Computed values

compound & symmetry & case & theory & remark & result & lab value \\
\hline
CdIn2SeTe3 & P1 & neutral In vacancy (site 1 of 2), 35 atoms per supercell & HSE06 & doubtful & calculated widest DOS gap near the Fermi level E_F 0.757 eV & - \\
W2MoSe2Te4 & P3m1 & neutral antisite Te on the Se sublattice (site 1 of 2), 36 atoms per supercell & HSE06 & - & calculated widest DOS gap near the Fermi level E_F 0.809 eV; calculated E_gap (HOMO-LUMO) 0.809 eV & - \\
Ruddlesden-Popper Ba2SnO4 & I4/mmm & - & DSH+SOC & - & calculated widest DOS gap near the Fermi level E_F 5.755 eV; calculated E_gap (HOMO-LUMO) 5.755 eV & - \\
2H-ScCuO2 & P63/mmc & Re substituting for Sc, 25% Re & r²SCAN & - & calculated widest DOS gap near the Fermi level E_F 0.321 eV; calculated E_gap (HOMO-LUMO) 0.000 eV & undoped ScCuO2 (phase not stated): optical gap 3.3 eV \\
WSeTe & Pmmn & neutral Te vacancy, 24 atoms per supercell & HSE06 & - & calculated widest DOS gap near the Fermi level E_F 0.860 eV; calculated E_gap (HOMO-LUMO) 0.860 eV & - \\
zinc aluminate spinel & Fd-3m & Ca-on-Zn substitution, sublattice concentration 1/8 & r²SCAN & - & calculated widest DOS gap near the Fermi level E_F 4.809 eV; calculated E_gap (HOMO-LUMO) 4.809 eV & - \\
monoclinic scandium oxide & - & - & WC & - & calculated widest DOS gap near the Fermi level E_F 3.479 eV; calculated E_gap (HOMO-LUMO) 3.479 eV & Sc2O3 (bixbyite, Ia-3): band gap 6.3 eV \\
Sn2GeS3Se3 & P3m1 & neutral Ge-on-Sn antisite (site 2 of 2), 36-atom cell & HSE06+D3(BJ) & - & calculated widest DOS gap near the Fermi level E_F 0.868 eV; calculated E_gap (HOMO-LUMO) 0.868 eV & - \\